Task: estimate the r2SCAN result for a (010) film of NbWSi4 (about 12 Å thick ({001} on the underlying tetragonal axes)).
Answer: N(E) within ~0.2 eV of EF 0.375 states/eV per atom

Q: What does PBE give for HfTaSe2Te2 in Pm?
A: The N(E) within ~0.2 eV of EF is 0.446 states/eV per atom.

Task: estimate the PBE result for the (11-20) face of rhombohedral C3Si5 in R3m (4.8 Å film).
Answer: N(E) within ~0.2 eV of EF 0.258 states/eV per atom

Task: estimate the PBEsol result for the (100) face of tetragonal Al4CuRu in I422 (5.9 Å film).
Answer: N(E) within ~0.2 eV of EF 0.685 states/eV per atom